Simulation summary

With r²SCAN, we obtain for a (150)-oriented Nd2Rh4Sn3 surface (Cmce, no. 64) a surface energy of 1.24 J/m^2.
Calculations on the (130) surface of KN5 (Cmcm) with r²SCAN yield a surface energy of 0.01 J/m^2.